Computed values

r2SCAN+U predicts that monoclinic Ca2CrVO7(3 1 -1) surface in Cm, No. 8 (terminated by a half-occupied layer of O, with O, O, a half-occupied layer of O and CaCr beneath, from the bulk band edges) has an ionization energy of 5.37 eV.
DFT-HSE06 gives tetragonal Cd4TeSeS2(1 0 2) surface in I-42m, No. 121 (Cd-terminated, with Cd2TeSeS2 beneath, from the bulk band edges) an ionization energy of 6.19 eV.